Task: estimate the MACE-MPA-0 (machine-learned potential) result for In2Ga3As5 (Imm2).
Answer: formation energy from the elements -0.3 eV per atom